{"compound": "rhombohedral HTaO3", "space_group": "R-3c", "method": "HSE06", "theoretical bandgap energy [eV]": 3.93, "measured": "HTaO3 (phase not stated): optical gap = 4.7 eV (powder, described as N-doped, UV-vis diffuse reflectance)"}
{"compound": "orthorhombic MoIrCoNi", "space_group": "Pmmm", "system": "shear strain of +1.5% between the [100] and [001] directions", "method": "PBEsol", "theoretical bandgap energy [eV]": 0.00}